Calculated properties

DD-RSH-CAM run on cubic Al4Sb3As (P-43m, no. 215), Sn_Sb defect, atomically ordered alloy (remark: spin-orbit coupling matters here, and is left out; not converged with the cell's size; this method missed its lab check) finished: trap level E_t − E_v (0/-) = 0.42 eV, trap depth E_c − E_t (0/-) = 1.05 eV
r²SCAN on r²SCAN+rVV10 geometries run on O(2×2)/Ru(0001) surface with hcp-site O at 1/4 ML coverage, surface O atom (bonded to Ru, and to Si of the adsorbate; 0.7 Å above the adsorbate-free surface's top heavy atom) beside intact adsorbed SiH2(NMe2)2, at a coverage of 0.99/nm² (remark: at best metastable, as a reacted form is lower; a bond of the surface opens) finished: atoms-in-molecules (AIM) charge on O in the ground state = -1.29 e, Bader charge of O with the core hole (hole charge included) = -0.84 e
r2SCAN run on GaSb, nearest-neighbor H_i–Ga_Sb pair, charge -1, Cs but nearly C3v symmetry, local vibrational mode: the 4th highest of 5, mostly of atoms other than the defect's H finished: kinetic energy distribution (KED) fraction for one gallium atom 1.70 Å from the defect's hydrogen = 0.42, squared amplitude of the normalised mass-weighted eigenvector on a nearby Ga atom (highest value among 3 such atoms) = 0.25, fraction of the mode's kinetic energy on a nearby Ga atom (2nd largest contribution among 3 such atoms) = 0.15, fractional contribution of the defect's hydrogen atom to the kinetic energy of the mode = 0.10, squared amplitude of the normalized mass-weighted eigenvector on a nearby Ga atom (3rd largest value among 3 such atoms) = 0.03
RPBE on r²SCAN geometries run on Nb atom inserted into amorphous Pd80Si20, relaxed from the largest voids, site-averaged (remark: the same calculation in r2SCAN missed its lab check; a learned potential made the glass; other atoms move most in some hops; single hops understate the barrier to diffusion) finished: migration barrier of the lowest-energy single hop, relative to its starting site = 0.86 eV
r²SCAN+rVV10 run on Ti(0001) with adsorbed SiH2I2 and no other surface species or termination layer, coverage 0.84 per nm², reacted: split into SiH (on Ti), H (on Ti) and 2 × I (on Ti), 1 Si-H and 2 I-Si bonds opened (remark: this method missed its lab check; the slab's magnetism is unchecked; the slab's magnetism is probably much exaggerated) finished: reactive adsorption energy from the gas (negative if exothermic) = -6.96 eV
LAK on r²SCAN geometries run on InGaZnO4 (R3m) with Ta on 4% of the In sites (4.9×10²⁰ cm⁻³), crystal with Ga and Zn in separate layers, periodic array of neutral dopants, at the undoped r2SCAN lattice, no spin-orbit coupling (remark: not checked against measurements) finished: height of the Fermi level above the conduction band bottom in the undoped crystal with the same free-electron density and a uniform neutralising background = 1.109 eV
r2SCAN run on (Si2O)≡Si• + Br near the interface of HfO2/SiO2 on Si(001), 0.5 Å from the bottom SiO2/Si(001) interface (interface 4), on the Si side (remark: one site in one model; the site was built around H, so may be tight; a lower structure may be missing; its depth differs with its charge; not checked against measurements) finished: passivation energy E_pass vs. molecular Br2 (E_F = E_v + E_g/2 of Si, exothermic if negative) = -2.70 eV, energy of passivation by HBr with elimination of 1/2 H2 (E_F midway between the Si VBM and CBM, negative if exothermic) = -2.16 eV
G0W0@ωB97X-D3(BJ)//ωB97X-D3(BJ) run on gaseous Ga(tBu)2, name: bis(tert-butyl)gallium (remark: not checked against measurements) finished: negative of the energy of occupied level 7 relative to vacuum, counted from the highest, degenerate levels grouped = 11.8 eV, negative of the energy of occupied level 8 relative to vacuum, counted from the highest, degenerate levels grouped = 13.1 eV, negative of the energy of occupied level 9 relative to vacuum, counted from the highest, degenerate levels grouped = 13.5 eV, negative of the energy of occupied level 10 relative to vacuum, counted from the highest, degenerate levels grouped = 13.7 eV, negative of the energy of occupied level 11 relative to vacuum, counted from the highest, degenerate levels grouped = 14.8 eV, negative of the energy of occupied level 12 relative to vacuum, counted from the highest, degenerate levels grouped = 15.2 eV
DD-r²SCAN run on antiferrodistortive SrTiO3, Mo_Ti defect, N↑ − N↓ equivalent to 1 μB at q = +1 and 2 μB at q = 0 (remark: the carrier changes its orbital on the way; depends on the cell's size; may include a distortion of the host itself; such barriers missed their lab check, and real ones can be far lower) finished: E_b,n (classical, CC diagram, q = +1 before capture) = 0.00 eV, non-radiative electron-capture barrier by Marcus theory, starting from charge state +1 = 0.00 eV, hole capture barrier from Marcus theory (initial charge state 0) = 1.12 eV
HSE06 run on Ga_Al near the a-Al2O3/a-In3GaZn2O8 interface, at a depth of 1.7 Å in amorphous Al2O3 from interface 1, 4-fold coordinated by O (remark: one site in one model) finished: spin-only total magnetic moment of the supercell, charge state 0 = 0.00 Bohr magnetons, Ga–O bond length, the shortest bond of the Ga atom, in charge state 0 = 1.814 Å, intrinsic atomic orbital (IAO) partial charge of Ga in charge state 0 = 1.15 e
ωB97M-V/SMD//B3LYP-D4 run on initial intermediate of Si-N bond cleavage by H₂O in the silicon nitride cluster Si(OH)3-NHSi(NH2)3 in water, 3 further explicit waters, in pure water, associative path; at this point: adduct finished: Wiberg bond index of the Si–N bond to the leaving group = 0.70, IAO atomic charge at the Si centre = 1.82 e, leaving-nitrogen IAO charge = -1.19 e
harmonic transition-state theory on rev-vdW-DF2 run on dissociation of adsorbed HI into adsorbed H and I on the Si-terminated (112) surface of tetragonal MoSi2 precovered with 6.5 I per nm², surface cell area 1.24 nm² (remark: this method missed its lab check on clean surfaces' barriers; the surface itself rearranges; the layer rearranges into a lower form than its reference; the layer rearranges into a higher form than its reference, and a lower one may exist; the layer has a lower arrangement that the search missed) finished: log10 of the backward rate constant in site⁻¹ s⁻¹ at 300 °C and unit coverages = 7.4